crystal	space group	functional	result
barium lanthanum hafnium oxide BaLa2HfO6	R3, no. 146	r²SCAN	elastic stiffness constant C13 67.37 GPa; elastic stiffness constant C33 109.9 GPa; elastic stiffness constant C44 35.39 GPa; Poisson's ratio (Hill) 0.338; aggregate compressional wave velocity V_P 4.825 km/s; S-wave velocity of the polycrystalline material 2.389 km/s
LiCa2PO	P4/mmm, no. 123	GGA-PBEsol	elastic stiffness constant C13 29.70 GPa; elastic stiffness constant C33 130.3 GPa; elastic stiffness constant C44 53.29 GPa; Poisson's ratio (Hill) 0.186; aggregate compressional wave velocity V_P 7.479 km/s; S-wave velocity of the polycrystalline material 4.645 km/s
BaCaCuAl intermetallic	R3m, no. 160	GGA-PBEsol	elastic stiffness constant C13 14.05 GPa; elastic stiffness constant C33 20.20 GPa; elastic stiffness constant C44 5.80 GPa; orientationally averaged unscreened plasma frequency 2.911 eV; free-carrier plasma energy in the ab plane 3.039 eV; ω_p ∥ c 2.634 eV
TiIn3	I4/mmm	HSE	elastic stiffness constant C13 43.76 GPa; elastic stiffness constant C33 142.2 GPa; elastic stiffness constant C44 42.35 GPa; Poisson's ratio (Hill) 0.267; aggregate compressional wave velocity V_P 4.321 km/s; S-wave velocity of the polycrystalline material 2.436 km/s
TiRuNiAl intermetallic	P4mm, no. 99	GGA-PBEsol	elastic stiffness constant C13 125.0 GPa; elastic stiffness constant C33 345.6 GPa; elastic stiffness constant C44 89.63 GPa; Poisson's ratio (Hill) 0.291; aggregate compressional wave velocity V_P 6.652 km/s; S-wave velocity of the polycrystalline material 3.613 km/s
barium lead tantalum oxide Ba3PbTa2O9	P-3m1, no. 164	GGA-PBEsol	elastic stiffness constant C13 71.68 GPa; elastic stiffness constant C33 125.9 GPa; elastic stiffness constant C44 41.15 GPa; Poisson's ratio (Hill) 0.301; aggregate compressional wave velocity V_P 4.570 km/s; S-wave velocity of the polycrystalline material 2.438 km/s
cesium sodium cadmium selenide CsNaCdSe2	I-4m2, no. 119	GGA-PBEsol	elastic stiffness constant C13 11.84 GPa; elastic stiffness constant C33 29.61 GPa; elastic stiffness constant C44 8.68 GPa; Poisson's ratio (Hill) 0.264; aggregate compressional wave velocity V_P 2.794 km/s; S-wave velocity of the polycrystalline material 1.583 km/s
RhPdZnAl intermetallic	P4mm, no. 99	HSE	elastic stiffness constant C13 143.4 GPa; elastic stiffness constant C33 223.9 GPa; elastic stiffness constant C44 95.49 GPa; Poisson's ratio (Hill) 0.319; aggregate compressional wave velocity V_P 5.446 km/s; S-wave velocity of the polycrystalline material 2.808 km/s
TaRe3S4Se4	P3m1, no. 156	rVV10	elastic stiffness constant C13 12.46 GPa; elastic stiffness constant C33 61.95 GPa; elastic stiffness constant C44 12.99 GPa; largest local magnetic moment (spin contribution) 0.330 μ_B; Poisson's ratio (Hill) 0.367
rubidium potassium zinc oxide RbKZnO2	I4mm, no. 107	GGA-PBEsol	elastic stiffness constant C13 23.50 GPa; elastic stiffness constant C33 80.53 GPa; elastic stiffness constant C44 9.16 GPa; Poisson's ratio (Hill) 0.311; aggregate compressional wave velocity V_P 3.724 km/s; S-wave velocity of the polycrystalline material 1.951 km/s
molybdenum iron gallium nitride MoFe2GaN	P4/mmm, no. 123	GGA-PBEsol	elastic stiffness constant C13 101.3 GPa; elastic stiffness constant C33 541.6 GPa; elastic stiffness constant C44 95.34 GPa; largest local magnetic moment (spin contribution) 1.789 μ_B; Poisson's ratio (Hill) 0.274; aggregate compressional wave velocity V_P 6.768 km/s
sodium barium strontium phosphide Na2BaSrP2	P-4m2, no. 115	GGA-PBEsol	elastic stiffness constant C13 17.27 GPa; elastic stiffness constant C33 63.23 GPa; elastic stiffness constant C44 10.44 GPa; Poisson's ratio (Hill) 0.302; aggregate compressional wave velocity V_P 4.136 km/s; S-wave velocity of the polycrystalline material 2.203 km/s